Calculated properties

tetragonal ordered CsNaSe₀.₅Te₀.₅ (space group P4mm)
functional: PET-OMat-S (machine-learned potential)
cell volume per atom: 38 Å³/atom

Sc2Rh5CuB2 (space group P4/mbm), C substituting for B, 1 in 8
functional: HSEsol
electronic DOS in a window of about ±0.4 eV centered on the Fermi energy: 0.318 states/eV per atom